Computed values

At the HSE06 on r2SCAN geometries level, an In atom (neighbours O at 2.09, 2.11, 2.11, 2.20 and 2.39 Å; nearest metal Zn at 3.28 Å; 2.47 Å from the defect) at an O vacancy holding one H (charge 0; as H on metal; the missing O was bonded to 3 In and 1 Ga; nearest metals Ga at 1.7 Å, In at 2.0 Å, In at 2.3 Å, In at 2.5 Å and Ga at 3.4 Å) in amorphous InGaZnO4 (a-InGaZnO4) (remark: not checked against measurements; a learned potential made the glass; this method's Ga and In couplings were 30 to 70% too small in two measured radicals; the isotropic part lacks core polarization; this form is never the stable one in HSE06) shows a ¹¹⁵In isotropic hyperfine coupling constant of 179 MHz, a smallest-magnitude principal value of the ¹¹⁵In hyperfine tensor of 176 MHz, a ¹¹⁵In hyperfine interaction along the principal axis of second-strongest coupling of 176 MHz and a largest-magnitude eigenvalue of the In-115 hyperfine matrix of 184 MHz.